Calculated properties

1. wurtzite-type Al0.75Sc0.25N with magnesium substituted on 8.33% and zirconium on 8.33% of the cation sites, fully relaxed, single Al28Sc12Zr4Mg4N48 SQS, single domain: r2SCAN (remark: the same calculation in r2SCAN+rVV10 missed its lab check) d33 26.4 pm/V, d31 -9.5 pm/V, d15 -2.5 pm/V, film piezoelectric modulus d33,f under substrate clamping, along c 13.63 pm/V
2. amorphous multicomponent oxide with In, Ga and Zn cations in a mole ratio of 1:2:1, Ga atom (bonded to 4 O; 3.20 Å from the defect) at an O vacancy (charge +2; the missing O was bonded to 1 In and 2 Ga; nearest metals Ga at 2.1 Å, In at 2.4 Å, Ga at 2.5 Å, Ga at 3.2 Å and Ga at 3.4 Å): r2SCAN (remark: such values missed their lab check; a learned potential made the glass) ⁷¹Ga quadrupole coupling constant (C_Q) 18.0 MHz, electric-field-gradient (EFG) asymmetry η 0.66
3. clean Mo(110) surface, surface Mo atom (bonded to 10 Mo, and to F of the adsorbate; level with the adsorbate-free surface's top heavy atom; one of 8 alike) beside the adsorbed product of the step WF5* → WF4* + F* (earlier: WF6 dissociates at its bond to F), θ = 0.89 nm⁻²: r2SCAN+rVV10 (remark: the product may have lower forms) smallest bond length d(Mo–Mo) 2.55 Å, largest bonded Mo–Mo distance 3.19 Å, Mo(surface)-F(adsorbate) bond distance 2.10 Å
4. wz-AlN with a cation-site Gd concentration of 16.7%, (0001) film, +3% biaxial strain, one Al40Gd8N48 SQS: PBEsol (remark: not checked against measurements) static k value perpendicular to the c-axis at fixed strain 10.50, static relative permittivity εr along c at constant strain 13.24
5. amorphous In-Ga-O with In:Ga = 1:5, O atom (bonded to 3 Ga; 2.53 Å from the defect) at an O vacancy (charge 0; the missing O was bonded to 3 Ga; nearest metals Ga at 1.5 Å, Ga at 1.6 Å, Ga at 2.3 Å, In at 3.1 Å and Ga at 3.4 Å): HSE06 on r2SCAN geometries (remark: such values missed their lab check; a learned potential made the glass) ¹⁷O NMR quadrupolar coupling parameter C_Q 6.31 MHz
6. indium nitride (InN), substitutional F on the N site, defects of charge +2 at 1×10²⁰ cm⁻³, no scattering by free electrons or holes, mean over crystal directions: r2SCAN + T-matrix and Boltzmann transport (remark: this method missed its lab check on dopants that give free carriers; the defect's scattering is probably a little low) κ_lat at 300 K with the defect modeled as a pure force-constant perturbation 56.1 W/m-K
7. La-doped HfO2/SiO2/Si(001), O atom (bonded to 1 Si at 1.62 Å, 1 Hf at 2.09 Å and 1 La at 2.65 Å; 0.2 Å into the amorphous HfO2 from the SiO2/HfO2 interface nearest the channel's upper face) in a stack: HSE06 (remark: one small model of the interface) IAO-derived net atomic charge q(O) in the ground state -0.88 e
8. self-trapped holes (a peroxide at charge +2) in amorphous In-Ga-Zn oxide (In:Ga:Zn = 3:2:1), on atoms within a few Å of an O site at the top of the valence band, originally bonded to Zn at 1.90 Å, In at 2.08 Å, In at 2.10 Å, Fermi level at the conduction band minimum, against the perfect film: HSE06 (remark: a learned potential made the glass; not checked against measurements, and a related check on crystals missed; a single hole may be bound too weakly; one site in one model) energy required to form the defect in charge state +1 1.68 eV